Calculated properties

At the transition-state theory on r2SCAN+rVV10 level, the reaction HfCp2Me2 → Hf(C5H5)2Me* + Me* (HfCp2Me2 = bis(cyclopentadienyl)dimethylhafnium) at a full inhibitor layer of acetic acid (bound by AcOH → C2H3O2* + ½ H2; 6.7 per nm²), less one molecule per cell, on Cu(111) (clean surface) (at a gas pressure of 10 Pa, in a 1.48 nm² simulation cell) (remark: not checked against measurements; an unconfirmed saddle; the inhibitors move aside, over an unknown barrier; the product can fall back, so it assumes a further step that takes 1 s; with estimated vibrations) shows a log10 of the net turnover frequency in s⁻¹ at 150 °C, neglecting competing reactions of -21.7, a log10 of the net turnover frequency in s⁻¹ at 250 °C, neglecting competing reactions of -20.3 and a log10 of the net turnover frequency in s⁻¹ at 350 °C, neglecting competing reactions of -19.3.
According to transition-state theory on optB88-vdW//r2SCAN+rVV10, the reaction O-[C3H9Si]* + ZrCp(NMe2)3 → O-Zr(C5H5)(NMe2)2* + [C3H9Si]NMe2 (ZrCp(NMe2)3 = (cyclopentadienyl)tris(dimethylamido)zirconium) at a full inhibitor layer of (dimethylamino)trimethylsilane (bound by SiMe3(NMe2) + H* → SiC3H9* + C2H7N; 2.5 per nm²), less one molecule per cell, on amorphous HfO2 surface with an OH density of 6.7 nm⁻² (at a gas pressure of 10 Pa, in a 1.19 nm² simulation cell) (remark: not checked against measurements; from a constrained structure, not a true saddle; one patch of a glass that a learned potential made; with estimated vibrations) has a log10 of the net turnover frequency in s⁻¹ at 150 °C, neglecting competing reactions of -13.6, a log10 of the net turnover frequency in s⁻¹ at 250 °C, neglecting competing reactions of -11.3 and a log10 of the net turnover frequency in s⁻¹ at 350 °C, neglecting competing reactions of -10.5.